Calculated properties

With harmonic transition-state theory on r2SCAN+rVV10//rev-vdW-DF2, we obtain for the surface reaction CH$_2$C(ads) + O(ads) → CHC(ads) + OH(ads) on Ru(0001) (remark: the same calculation in rev-vdW-DF2 missed its lab check on barriers) a log10 of the forward rate constant in s⁻¹ (200 °C, per site at unit coverages) of -6.1, a log10 of the forward rate constant in s⁻¹ (300 °C, per site at unit coverages) of -2.7, a log10 of the forward rate constant in s⁻¹ (400 °C, per site at unit coverages) of -0.3 and a log10 of the backward rate constant in s⁻¹ (300 °C, per site at unit coverages) of 2.0.
Calculations on the reaction MoO2(CH3)Br* → MoO2Br* + CH3* on Mo(321) with harmonic transition-state theory on rev-vdW-DF2 (remark: this method missed its lab check on barriers; further bonds break past the saddle) yield a log10 of the forward rate constant in s⁻¹ (200 °C) of 8.8, a log10 of the forward rate constant in s⁻¹ (300 °C) of 9.5, a log10 of the forward rate constant in s⁻¹ (400 °C) of 10.1 and a log10 of the backward rate constant in s⁻¹ (300 °C, per site at unit coverages) of 2.8.
With harmonic transition-state theory on RPBE//rev-vdW-DF2, we obtain for the reaction CF3C(O)2CHC(CF3)O* → hfac* + O* on Rh(211) (hfac: hexafluoroacetylacetonate) a log10 of the forward rate constant in s⁻¹ (200 °C) of 13.0, a log10 of the forward rate constant in s⁻¹ (300 °C) of 13.1, a log10 of the forward rate constant in s⁻¹ (400 °C) of 13.1 and a log10 of the backward rate constant in s⁻¹ (300 °C, per site at unit coverages) of 2.4.